crystal, space group, system, method, remark, work function [eV]
YAsSe, Pnma, "(010) surface, 9.6 Å film", WC, -, 4.66
AuBaO₂, P6₃/mmc, "(112̄0) surface, 10.5 Å film", r2SCAN meta-GGA, -, 4.54
AgMnSnTe₃, -, "slab cut parallel to the (001) plane, about 9 Å thick (on the ordered crystal's own axes)", MS-B86bl, -, 4.65
Hf2GaN, R3m, "(11-20) surface, 7.9 Å film", r2SCAN+D3(BJ)-ATM, -, 3.36
Cu₄Si₂Y₃, C2/m, "(001) surface, 15.3 Å film", HISS, "doubtful: the cells may differ in a second way, such as a distortion that only some of them made, so their differences needn't come from the stated change", 2.97
NbTaTi₃, C2/m, "(110) surface, 12.8 Å film", HISS, -, 3.52
Ba₂Ga₃Si, P6̄m2, "(112̄0) surface, 8.6 Å film", GAM, -, 3.01
RhPd, -, "(0001) film, about 9 Å thick ({0001} on the underlying hexagonal axes)", DFT (PBEsol), -, 5.24
Ag₂RuSc₃, P4/mmm, "(110) surface, 4.6 Å film", r2SCAN meta-GGA, -, 3.52
Ti5MoCu2, I4/mmm, "(100) surface, 6.7 Å film", r2SCAN meta-GGA, -, 4.24
GaPdRh, I4mm, "(100) surface, 11.6 Å film", r2SCAN meta-GGA, -, 4.32
dizirconium carbide (Zr₂C), R3̄m, "(112̄0) surface, 8.3 Å film", r2SCAN meta-GGA, -, 3.01
Ta8Nb5, P-1, "(100) surface, 5.2 Å film", HSE06 hybrid DFT, -, 4.02
AlB2-type magnesium diboride, -, "(101̄1) surface, 8.5 Å film", rMS-RPBEl, -, 3.28
TaIrZn2, F-43m, "(110) surface, 13.1 Å film", r2SCAN+SOC, "doubtful: the cells may differ in a second way, such as a distortion that only some of them made, so their differences needn't come from the stated change", 4.73
Mo₅Nb, C2/m, "(010) surface, 8.9 Å film", HSE06 hybrid DFT, -, 4.60
RuRh4, R-3m, "(10-11) surface, 6.9 Å film", DFT (PBEsol), -, 4.91
Mg₄Pt₂Y, P4₂/mnm, "(001) surface, 11.1 Å film", DFT (PBEsol), -, 3.90
Au₄BaSr, -, "slab cut parallel to the (100) plane, about 7 Å thick ({11-20} on the underlying hexagonal axes), with Cu for the outermost Au", DFT (PBEsol), -, 3.04
Ga₂LaPdPt, P4/nmm, "(100) surface, 6.5 Å film", DFT (PBEsol), -, 3.84
AgCaGe₂, P2₁/m, "(010) surface, 4.2 Å film", r2SCAN meta-GGA, -, 4.11
B₂GdRu₂, Fddd, "(010) surface, 8.9 Å film", optPBE-vdW, -, 4.29
Pt3Cu, P4/mmm, "(110) surface, 9.7 Å film", HSE06 hybrid DFT, -, 5.51
Ag4Cu3, I4mm, "(100) surface, 5.6 Å film", DFT-LDA, "doubtful: the cells may differ in a second way, such as a distortion that only some of them made, so their differences needn't come from the stated change", 4.63